When As4MnOs2O14 (space group P-1) is calculated with PBE+U, the unit-cell parameter a is 5.316 Å, the lattice parameter b is 6.991 Å and the c lattice constant is 7.881 Å.

When AlB2Sb3 (space group #44) is calculated with vdW-DF, the hole effective mass (harmonic mean over directions) is 0.164 m_e, the shear modulus (VRH average) is 52.05 GPa, the E_VRH is 123.5 GPa, the Hill-averaged Poisson ratio is 0.186 and the Vickers hardness predicted by an empirical model is 7.859 GPa.